Calculated properties

At the r2SCAN-L level, Se substituting for Sb (site 1 of 3) in Ga7P2As2Sb3 (Cm) (1 in 9) (remark: doubtful: it includes the strain energy of another functional's geometry) shows a ΔE_sub of -0.37 eV.
According to r2SCAN, La substituting for Y (site 2 of 2) in YInO3 (P63cm) (1 in 6) has a ΔE_sub of 0.49 eV.
At the LDA level, the Mg_Bi defect in trigonal Ca2Bi2Se5 (P-3m1) (1 in 8) (remark: doubtful: it includes the strain energy of another functional's geometry) shows a ΔE_sub of -0.91 eV.
At the MACE-MPA-0 (machine-learned potential) level, Pb substituting for Ta in ScTa2Fe9 (C2/m) (1 in 6) shows a ΔE_sub of 2.12 eV.
At the MACE-MPA-0 (machine-learned potential) level, the Zn_Nb defect (7-fold site) in tetragonal Nb5Se4 (I4/m) (1 in 15) shows a ΔE_sub of 1.40 eV.
According to r2SCAN, Hf substituting for Ba (6-fold site) in Ba5Co5O14 (P-3m1) (1 in 5) (remark: doubtful) has a ΔE_sub of -2.36 eV.
According to HSE06, P substituting for In in wurtzite InN (P63mc) (1 in 24) (remark: doubtful: it includes the strain energy of another functional's geometry) has a ΔE_sub of 0.21 eV.
At the SevenNet-0 (machine-learned potential) level, the S_C defect in tetragonal Zr4CN3 (P4/mmm) (1 in 4) shows a ΔE_sub of 0.01 eV.
According to rev-vdW-DF2, the Ge_Ga defect in tetragonal TiNbMoGa (P4mm) (1 in 8) (remark: doubtful: it includes the strain energy of another functional's geometry) has a ΔE_sub of 0.05 eV.
At the PBEsol level, the Pb_In defect in monoclinic La2ScInO6 (P2_1/c) (1 in 4) shows a ΔE_sub of 2.85 eV.
At the optB88-vdW level, the Hf_Ca defect (6-fold site) in orthorhombic Ca3Zn (Cmcm) (1 in 18) (remark: doubtful: it includes the strain energy of another functional's geometry) shows a ΔE_sub of 1.44 eV.
According to SevenNet-0 (machine-learned potential), Se substituting for Cl (4-fold site) in RbLiCl2 (Cmcm) (1 in 24) has a ΔE_sub of 2.75 eV.